Computed values

formula & symmetry & case & theory & result \\
\hline
SiI3At & Pmn21 & at 6 GPa & HSE06+D3 & mean electron mass 0.41 m_e \\
Cu2 H4 K1 Rb1 & No. 216 & - & r2SCAN0 & calculated smallest direct gap 4.802 eV \\